First-principles data

* pristine molybdenum (110) substrate, surface Mo atom (bonded to 10 Mo, and to O of the adsorbate; 0.2 Å above the adsorbate-free surface's top heavy atom; one of 3 alike) beside intact adsorbed Hf(OMe)4, coverage 0.89 per nm²: r2SCAN+rVV10 shortest Mo–Mo bond 2.68 Å, longest Mo-Mo bond distance 3.21 Å, surface–adsorbate Mo–O bond length 2.14 Å